cubic CaZrO3 in Pm-3m
functional: PW91
calculated widest band gap in the vicinity of the Fermi level: 3.244 eV
calculated E_LUMO − E_HOMO: 3.244 eV

rock-salt lead telluride in Fm-3m, (0 0 1) surface plane, 19.7 Å thick film
functional: DFT-LDA
calculated Eg^dir: 0.982 eV
observed: bulk PbTe (rocksalt, Fm-3m): smallest direct gap = 0.32 eV (300 K, direct)

ordered Mg0.5Zn0.5O in Pmc2_1, (0 1 0) surface plane, 5.7 Å thick film
functional: revPBE+D3(BJ)
IP: 6.0 eV

Si in Ia-3, (110) surface, 9.4 Å film, hydrogen-capped
functional: RPBE
CBM depth below vacuum: 3.9 eV